First-principles data

Cu3NiAl8 (Pm-3m, no. 221); r²SCAN (remark: doubtful); electronic DOS in a window of about ±0.4 eV centered on the Fermi energy 0.270 states/eV per atom